C₁₇H₁₁ClO₂ (P2₁); r2SCAN+rVV10; C46 0.3 GPa